Computed values

| formula | symmetry | system | functional | result | experiment |
|---|---|---|---|---|---|
| ordered NbAs0.5P0.5 | Cm | - | r²SCAN | density 7.236 g/cm³; mean distance to the nearest neighbour 2.565 Å | - |
| NiCu | Cmmm | - | GGA-PBEsol | density 9.355 g/cm³; mean distance to the nearest neighbour 2.419 Å; lattice constant a 2.581 Å; lattice constant b 4.092 Å; lattice constant c 4.108 Å; shortest distance from Ni to another atom 2.419 Å | - |
| WPbSi2O8 | Pm | - | GGA-PBE | density 6.786 g/cm³; mean distance to the nearest neighbour 1.840 Å; lattice constant a 4.453 Å; lattice constant b 2.885 Å; lattice constant c 11.13 Å; β of the conventional cell 100.1 ° | - |
| Fe2CoPt2Ir3 | Pmm2 | - | GGA-PBEsol | density 17.77 g/cm³; mean distance to the nearest neighbour 2.612 Å; lattice constant a 3.718 Å; lattice constant b 3.801 Å; lattice constant c 7.521 Å; mean distance from the Ir site to its 12 nearest neighbours 2.655 Å | - |
| CsPbF2I | Pmmm | - | GGA-PBE | density 5.184 g/cm³; mean distance to the nearest neighbour 2.852 Å; lattice constant a 4.357 Å; lattice constant b 4.632 Å; lattice constant c 16.03 Å; mean distance from the F site to its 2 nearest neighbours 2.454 Å | - |
| Co2FeAl | Fm-3m | uniaxially strained by +0.5% along [001] | GGA-PBE | density 7.148 g/cm³; mean distance to the nearest neighbour 2.474 Å; shortest distance from Co to its first shell of neighbours 2.474 Å; longest distance from Co to its first shell of neighbours 2.474 Å; mean transverse strain -0.184 % | - |
| Hf3NbO8 | P-4m2 | - | GGA-PBEsol | density 9.763 g/cm³; mean distance to the nearest neighbour 2.055 Å; lattice constant a 3.553 Å; lattice constant c 10.19 Å; mean distance from the Nb site to its 4 nearest neighbours 2.039 Å | - |
| TaN | P6_3mc | - | GGA-PBE | density 12.30 g/cm³; mean distance to the nearest neighbour 1.980 Å; lattice constant a 3.153 Å; lattice constant c 6.111 Å; mean distance from the Ta site to its 4 nearest neighbours 2.081 Å | TaN (hexagonal): density = 13.7 g/cm³ (298 K) |
| rocksalt PbS | - | -0.5% isotropic strain within the (001) plane | GGA-PBE | density 7.388 g/cm³; mean distance to the nearest neighbour 2.989 Å; shortest distance from S to its first shell of neighbours 2.989 Å; longest distance from S to its first shell of neighbours 3.009 Å; strain normal to the (001) plane 0.150 % | unstrained PbS (Fm-3m): density = 7.5 g/cm³ (300 K) |
| CsCl-type MgAu | - | - | r²SCAN | density 10.53 g/cm³; mean distance to the nearest neighbour 2.830 Å; lattice constant a 3.268 Å; mean distance from the Au site to its 8 nearest neighbours 2.830 Å | a = 3.266 Å (CsCl type (B2)) |
| CdPbTe2 | P3m1 | - | GGA-PBEsol | density 6.095 g/cm³; mean distance to the nearest neighbour 2.871 Å; lattice constant a 4.566 Å; lattice constant c 8.675 Å; mean distance from the Pb site to its 4 nearest neighbours 3.130 Å | - |
| vacancy-ordered double perovskite Cs2SnCl6 | Fm-3m | +1.2% biaxial strain in the (001) plane | r²SCAN | density 3.401 g/cm³; mean distance to the nearest neighbour 2.734 Å; shortest distance from Cs to its first shell of neighbours 3.713 Å; longest distance from Cs to its first shell of neighbours 3.753 Å; strain normal to the (001) plane -1.111 % | - |
| ZrNb2CrN4 | Cm | - | GGA-PBE | density 7.405 g/cm³; mean distance to the nearest neighbour 2.158 Å; lattice constant a 12.40 Å; lattice constant b 2.986 Å; lattice constant c 5.118 Å; β of the conventional cell 114.3 ° | - |
| In4BP4As | Imm2 | - | GGA-PBE | density 4.709 g/cm³; mean distance to the nearest neighbour 2.454 Å; lattice constant a 3.995 Å; lattice constant b 3.997 Å; lattice constant c 29.54 Å; mean distance from the B site to its 4 nearest neighbours 2.230 Å | - |
| cubic perovskite SrTiO3 | - | +0.8% isotropic strain within the (001) plane | LDA | density 5.231 g/cm³; mean distance to the nearest neighbour 2.094 Å; shortest distance from Sr to its first shell of neighbours 2.735 Å; longest distance from Sr to its first shell of neighbours 2.752 Å; strain normal to the (001) plane -0.448 % | unstrained SrTiO3 (isometric, Pm-3m): density = 5.13 g/cm³ (single crystal) |
| Cu3Br2I | I4/mmm | - | GGA-PBEsol | density 6.743 g/cm³; mean distance to the nearest neighbour 2.600 Å; lattice constant a 3.829 Å; lattice constant c 16.04 Å; mean distance from the Cu site to its 6 nearest neighbours 2.696 Å | - |